Computed values

MgMnGe<sub>2</sub>O<sub>6</sub> in #14 by r2SCAN+U shifted to the HSE06 gap → lowest photon energy with direct absorption coefficient α<sub>dir</sub> ≥ 1 μm⁻¹ 3.56 eV, theoretical energy difference ΔE (absorption onset minus band gap) 0.77 eV, lowest photon energy with direct absorption coefficient α<sub>dir</sub> ≥ 10 μm⁻¹ 5.36 eV, 589 nm absorption coefficient due to k-conserving transitions 0.00 per μm, limiting efficiency of a 0.5-micrometre-thick solar cell based on the direct absorption spectrum 1.4 %